Computed values

HSE06 gives intermetallic CoAu2Zn5(100) surface in I4/mmm (7.9 Å film) (remark: doubtful) an E_vac − EF of 4.24 eV.
PBEsol gives the (11-20) surface of Zr2GaN in R3m (4.8 Å film) an E_vac − EF of 3.33 eV.
PBEsol gives the (110) facet of scandium bismuth telluride (Sc3BiTe2) in I4/mmm (5.8 Å film) an E_vac − EF of 3.84 eV.
r2SCAN predicts that the (001) facet of zirconium palladium germanide (ZrPdGe) in Pnma (3.8 Å film) has an E_vac − EF of 3.49 eV.
PBEsol predicts that the (101) facet of iron boride (Fe3B2) in P4/mbm (5.0 Å film) has an E_vac − EF of 4.55 eV.
r2SCAN gives a (100) slab of intermetallic MgY4In3 (about 10 Å thick ({110} on the underlying cubic axes)) an E_vac − EF of 3.62 eV.
HSE06 predicts that intermetallic ZrRh3Zn2(10-10) surface in P-3m1 (7.5 Å film) has an E_vac − EF of 3.91 eV.
r2SCAN predicts that a (11-20) slab of lanthanum scandium nickel silicide (LaScNi2Si2) (about 8 Å thick (on the ordered crystal's own axes)) has an E_vac − EF of 3.77 eV.
PBEsol predicts that the (101) surface of Lu2BiO2 in I4/mmm (10.9 Å film) (remark: doubtful) has an E_vac − EF of 2.71 eV.
PBEsol gives intermetallic Ti8Ta(110) surface in I4/mmm (6.1 Å film) an E_vac − EF of 4.13 eV.
BEEF-vdW predicts that intermetallic La3RhNi2Sn3(10-10) surface in P-62m (6.4 Å film) has an E_vac − EF of 2.85 eV.
PBEsol predicts that the (110) surface of Co5GaAl4 in P4/mmm (8.0 Å film) has an E_vac − EF of 4.96 eV.
r2SCAN gives the (100) surface of NbNi8 in I4/mmm (3.7 Å film) (remark: doubtful) an E_vac − EF of 4.45 eV.
LDA predicts that intermetallic Mn3Fe4(100) surface in C2/m (8.0 Å film) has an E_vac − EF of 4.04 eV.
vdW-DF-C09 gives the (010) surface of Fe2HfSi2 in Pbcm (3.5 Å film) an E_vac − EF of 4.25 eV.
rVV10+SOC gives a 2D form of UNI in P4/nmm (1 layer) (remark: doubtful) an E_vac − EF of 4.40 eV.